Simulation summary

transition state in the aqueous cleavage of the Ti-O bond of Ti(OH)3-OTi(OH)3 (a cluster model of TiO2) by NH2OH (by its O), 3 further explicit waters, etchant at 1 mol/L, direct path with no adduct; at this point: Ti-O forms and Ti-O breaks | B3LYP-D4/C-PCM | length of the Ti–O bond to the leaving group: 2.390 Å | magnitude of the imaginary wavenumber: 82 cm^-1
InGaZnO₄ (space group R3m) doped with 3.1×10²¹ cm⁻³ Ce on 25% of the In sites, crystalline, Ga and Zn in distinct layers, ordered neutral dopants, lattice constants fixed at pristine r2SCAN values, SOC neglected | TASK on r2SCAN geometries (remark: not checked against measurements; one dopant per cell can't show mixed charge states; dopant states pin the Fermi level, so the carrier count is an estimate) | free electrons per dopant: 0.14